According to PET-OMat-S (machine-learned potential), L10 PdPt (ε_biax = -0.75% in the (001) plane) has an E(ε) − E(0) of 0.895 meV atom⁻¹ and a ⟨σ_∥⟩ (tension positive) of -1.256 GPa.

At the GGA-PBEsol level, NiRu3 in #47 shows a DOS near E_F (about ±0.2 eV) of 1.207 states/eV per atom and an average electron speed at the Fermi level of 3.773 10⁵ m/s.